DFT results

crystal	case	theory	remark	quadrupole coupling C_Q of ¹⁷O [MHz]
a-InGaZnO4	O atom (bonded to 2 Ga and 1 Zn; 2.88 Å from the defect) at an O vacancy holding two H (charge 0; as two H on metals; the missing O was bonded to 2 Ga and 1 Zn; nearest metals Ga at 1.7 Å, Ga at 1.9 Å, Zn at 2.0 Å, Zn at 3.8 Å and In at 3.9 Å)	HSE06 on r2SCAN geometries	such values missed their lab check; a learned potential made the glass	4.99